DFT results

## bare (111)-oriented rhodium surface, ordered monolayer of the phosphonic acid C12H24F3O3P (R-PO(OH)2 → RPO3H* + ½ H2, R = 12,12,12-trifluorododecyl)
rev-vdW-DF2 results
remark: this kind of calculation missed its lab check
grafting density σ with minimum energy per molecule (σ = 3.22, 4.02 or 4.6): 4.02 molecules/nm²

## gas-phase dissociation IrCp(vtms)(CO) → IrCp(CO) + SiMe3(vinyl), vtms: vinyltrimethylsilane
B2GP-PLYP-D3(BJ)//ωB97X-D3(BJ) results
remark: not checked against measurements; a ground state's spin is unsure
D_0: 3.05 eV